Q: What does PW91 give for a (112̄0) slab of WC-type niobium nitride (No. 187) (8.9 Å film) (remark: doubtful: it includes the strain energy of another functional's geometry)?
A: The specific surface energy is 2.9 J/m².

Task: estimate the MACE-MPA-0 (machine-learned potential) result for a (112̄0) slab of NiAgIn₃ intermetallic (No. 156) (7.0 Å film).
Answer: specific surface energy 0.6 J/m²

Task: estimate the PET-MAD-S 1.6 (machine-learned potential) result for a (100) slab of niobium diarsenide (No. 12) (8.1 Å film).
Answer: specific surface energy 1.5 J/m²

Task: estimate the LDA result for the (11-20) surface of InAlSb2 (P3m1) (9.1 Å film) (remark: doubtful: it includes the strain energy of another functional's geometry).
Answer: specific surface energy 0.5 J/m²

Task: estimate the PBE result for a (100) slab of Pd₂GeSi (No. 31) (5.2 Å film) (remark: doubtful: it includes the strain energy of another functional's geometry).
Answer: specific surface energy 1.2 J/m²

Task: estimate the SCAN result for a (010) slab of W₃Ge₂Si₄ (No. 12) (6.8 Å film) (remark: doubtful: it includes the strain energy of another functional's geometry).
Answer: specific surface energy 2.3 J/m²

Q: What does PBEsol give for a (110) slab of Sc₂CN (No. 123) (6.9 Å film) (remark: doubtful: it includes the strain energy of another functional's geometry)?
A: The specific surface energy is 1.4 J/m².

Q: What does SCAN give for a (112̄0) slab of yttrium gold germanide (YAuGe) (No. 186) (9.0 Å film) (remark: doubtful: it includes the strain energy of another functional's geometry)?
A: The specific surface energy is 1.5 J/m².

Q: What does PBE give for the (110) surface of ZnTe (F-43m) (8.6 Å film) (remark: doubtful: it includes the strain energy of another functional's geometry)?
A: The specific surface energy is 0.3 J/m².
Experiment gives it a surface energy of 0.56 J/m² ((110) face, fracture energy, fracture experiments).

Task: estimate the PBE result for the (001) surface of Ta2VC3 (Immm) (13.7 Å film) (remark: doubtful: it includes the strain energy of another functional's geometry).
Answer: specific surface energy 3.4 J/m²

Task: estimate the EAM (force field) result for a (101̄1) slab of FePt₂Ni₂ intermetallic (No. 166) (9.1 Å film).
Answer: specific surface energy 2.2 J/m²

Task: estimate the WC result for the (0001) surface of hcp Ru (P63/mmc) (12.9 Å film) (remark: doubtful: it includes the strain energy of another functional's geometry).
Answer: specific surface energy 3.0 J/m²